First-principles data

According to r2SCAN+rVV10, (tert-butylimido)tris(dimethylamido)tantalum adsorbed on a full inhibitor layer of aniline (bound by aniline → C6H6N* + ½ H2; 1.9 per nm²) on clean Ru(0001) surface (1.57 nm² cell) has a shortest H–Ru distance between the molecule and the surface (H in the molecule, Ru in the surface) of 2.47 Å, a Ta height of the precursor above the pristine layer's top heavy atom of 3.5 Å and a Bader charge of the adsorbate of 0.00 e.